## gas-phase dissociative electron attachment e⁻ + NbF4(NEtMe) → NbF4 + NEtMe⁻
ωB97M-V//ωB97X-D3(BJ) results
remark: not checked against measurements
thermochemical threshold Eth(0 K): 2.41 eV

## gas-phase dissociative electron attachment e⁻ + Co(acac)(C2H4) → Co(acac)⁻ + C2H4, acac: acetylacetonato
B2GP-PLYP-D3(BJ)//ωB97X-D3(BJ) results
remark: not checked against measurements; spin-contaminated
thermochemical threshold Eth(0 K): 1.16 eV

## gas-phase dissociative electron attachment e⁻ + V(NtBu)Cl3 → VCl3 + NtBu⁻
r2SCAN-D4//ωB97X-D3(BJ) results
remark: not checked against measurements; the double hybrid and the other functionals disagree
thermochemical threshold Eth(0 K): 3.92 eV

## gas-phase dissociative electron attachment e⁻ + NiH(iPr-amd) → Ni(iPr-amd)⁻ (rearranged) + H, iPr-amd: N,N'-diisopropylacetamidinato
ωB97M-V//ωB97X-D3(BJ) results
remark: not checked against measurements; spin-contaminated; lacks the spin-orbit correction
thermochemical threshold Eth(0 K): 2.18 eV